crystal	case	method	remark	result
magnesium on the gallium site near the interface of a-Al2O3 on a-InGaZnO4	z = 2.3 Å into amorphous InGaZnO4, with z = 0 at interface 1	DFT-HSE06	one site in one model; a metastable level; this method missed its lab check	trap energy E_T − E_V for the 0/-1 transition, with respect to the a-InGaZnO4 valence band 1.11 eV
Al replacing Ga, with added F, close to the interface of the a-SiO2/a-InGaZnO4 heterostructure, model no. 2	z = 2.3 Å into amorphous InGaZnO4, with z = 0 at interface 1	DFT-r2SCAN	one site in one model; the glass itself may hold the carrier; the passivant doesn't stay bonded at the defect; includes a wider rearrangement of the stack; its depth differs with its charge; the same calculation in HSE06 missed its lab check	trap energy E_T − E_V for the +1/-1 transition, with respect to the a-InGaZnO4 valence band 0.08 eV